CoPt in P-3m1, (10-10) surface, 6.9 Å film; HSE06 (remark: doubtful: the cells may differ in a second way, such as a distortion that only some of them made, so their differences needn't come from the stated change); density of states within about 0.2 eV of the Fermi level: 0.392 states/eV per atom; spin polarisation near the Fermi level: -38.20 %; largest spin moment on one atom: 2.258 μB
Eu₂CuAu₃Ge₄ in C222, #21; PBEsol; density: 10.73 g/cm³; mean distance to the nearest neighbour: 2.647 Å; lattice constant a: 6.109 Å; lattice constant b: 10.37 Å; lattice constant c: 6.099 Å; mean distance from Cu to its 4 nearest neighbours: 2.479 Å
(100) Pb₂Sn₂S₃Te surface in P-1, #2, d_slab = 13.8 Å; HSE06 (remark: doubtful: it includes the strain energy of another functional's geometry); surface energy: 0.2 J/m2
TiVN₂ in P4/mmm, #123; GFN1-xTB (tight binding); bulk modulus: 208 GPa
LaRh₆Sn₄ in P-6m2, #187, point defect In_Sn (6-fold site), doped with 12.5% indium; r²SCAN+rVV10; density of states within about 0.4 eV of the Fermi level: 0.478 states/eV per atom
β-Mg₂Si; r2SCAN; bulk modulus: 59 GPa; vs experiment: bulk modulus 55 GPa (Voigt average from measured stiffnesses)
Zr₂AgIn in P4/mmm, #123; r2SCAN; density of states within about 0.4 eV of the Fermi level: 0.761 states/eV per atom
(001) CaFeGe₂O₆ surface in C2/c, #15, d_slab = 7.8 Å; r2SCAN; surface energy: 0.9 J/m2
(100) Ta₃TiC₄ surface in I4/mmm, #139, d_slab = 8.8 Å; r2SCAN; mean distance to the nearest neighbour: 2.126 Å; distance between the film's outermost nuclei: 6.762 Å; shortest distance between two atoms: 2.037 Å
TiMo₈ in I4/mmm, #139, point defect Hᵢ (q = 0), supercell size: 27 atoms, chemical potential limit: Ti-rich; r²SCAN+rVV10; formation energy: 0.0 eV
Bi₄SeTe₅ in P2/m, #10; B3LYP; median energy of the optical transitions: 2.871 eV
(11-20) Li₂BaSrSb₂ surface in P-3m1, #164, d_slab = 12.1 Å; r2SCAN; electron affinity: 2.3 eV
(001) VSiO₃ surface in C2/c, #15, d_slab = 9.9 Å; PBEsol (remark: not the ground state); largest spin moment on one atom: 2.064 μB
InGa₃P₄ in Amm2, #38, point defect Cd_In, site fraction 1/4; HSE06; substitution energy: 1.4 eV
Pt₅PdZn₂ in Pbam, #55; HSE06; density of states within about 0.4 eV of the Fermi level: 0.643 states/eV per atom
YbCuAl₂ in C2/m, #12, point defect Al_Yb (q = 0) (20-fold site), cell size N_atoms = 36; HISS; density of states within about 0.4 eV of the Fermi level: 0.315 states/eV per atom